DFT results

According to DFT (r2SCAN), a zinc atom occupying an yttrium lattice site (ZnY) in YAl₃N₄ in Cm (ordered phase of the alloy) has a Q_Bader(Zn), q = +1 of 0.98 e, a Q_Bader(Zn), q = 0 of 1.07 e and a Q_Bader(Zn), q = -1 of 1.06 e.

According to r2SCAN+rVV10, a top Zn atom (originally bonded to 5 F) carrying 2 hfac (the surface has 2 F fewer) on ZnF2(110) (1.65 nm² cell) (remark: a state may be metastable) has a Bader atomic charge of Zn of 1.53 e, an overall QTAIM (Bader) charge of the ligands of -1.47 e, a Δz(Zn), outward positive of 0.29 Å, a smallest bond length linking the zinc atom to the surface of 2.01 Å and a number of surface bonds retained by the Zn atom of 4.

According to DFT (r2SCAN), a zinc atom occupying an yttrium lattice site (ZnY) in YAG (Y₃Al₅O₁₂) in Ia3̄d has a Q_Bader(Zn), q = -1 of 1.37 e.

According to DFT (r2SCAN), zinc at an interstitial site (Znᵢ) in B20 RuSi has a Q_Bader(Zn), q = +2 of -0.39 e and a Q_Bader(Zn), q = +1 of -0.35 e.

At the DFT (r2SCAN) level, interstitial Zn in wurtzite GaN in P63mc shows a Q_Bader(Zn), q = +2 of 1.06 e and a Q_Bader(Zn), q = 0 of 0.42 e.

According to r2SCAN+rVV10, a top Zn atom (originally bonded to 4 F and 1 O) carrying 2 Br (the surface has 2 F fewer) on (101̄0) surface of fluorinated wurtzite-type ZnO, 11.9 F atoms/nm² (1.34 nm² slab cell) (remark: a state may be metastable; the surface is metastable, as it has a lower form) has a Bader atomic charge of Zn of 1.24 e, an overall QTAIM (Bader) charge of the ligands of -0.98 e, a Δz(Zn), outward positive of 0.09 Å, a smallest bond length linking the zinc atom to the surface of 1.99 Å and a number of surface bonds retained by the Zn atom of 3.

According to DFT (r2SCAN), a zinc atom occupying an aluminum lattice site (ZnAl) in ScAl₇N₈ in Cm (chemically ordered alloy, 2a site, 4 N neighbors, mean bond length 1.91 Å) has a Q_Bader(Zn), q = -1 of 1.08 e.

According to r2SCAN+rVV10, Zn on W's site in 2H-WSe2 in P63/mmc (remark: this charge state isn't settled) has a Q_Bader(Zn), q = 0 of 0.83 e, a Q_Bader(Zn), q = -1 of 0.85 e and a Q_Bader(Zn), q = -2 of 0.85 e.

According to r2SCAN+rVV10, a zinc atom occupying a cadmium lattice site (ZnCd) in wurtzite CdSe in P6₃mc has a Q_Bader(Zn), q = 0 of 0.85 e.

According to DFT (r2SCAN), Zn on Si's site in 3C-SiC in F-43m has a Q_Bader(Zn), q = -1 of 0.87 e and a Q_Bader(Zn), q = -2 of 0.86 e.

At the DFT (r2SCAN) level, a zinc atom occupying a silicon lattice site (ZnSi) in quartz (SiO₂) in P3₂21 shows a Q_Bader(Zn), q = -2 of 1.38 e.

According to DFT (r2SCAN), zinc at an interstitial site (Znᵢ) in rutile MgF₂ has a Q_Bader(Zn), q = 0 of 0.15 e.